We ran GGA-PBE on the Al2AsBi(11-20) surface (R3m, #160) (slab thickness = 8.6 Å) and found that its calculated min. direct gap is 1.105 eV.

When ordered InSe0.5S0.5 (Pm, #6) is calculated with PBE+D3 (remark: doubtful: it includes the strain energy of another functional's geometry), the formation energy from the elements is -0.58 eV atom⁻¹.